Within binary-encounter-Bethe (BEB) theory on Hartree-Fock orbitals with an ωB97M-V threshold, gaseous ClO3F (name: fluorotrioxochlorine) (remark: not checked against measurements) is found to have a total electron-impact ionization cross section at 200 eV of 5.88 Å², a total electron-impact ionization cross section at 500 eV of 3.87 Å² and a total electron-impact ionization cross section at 1000 eV of 2.46 Å².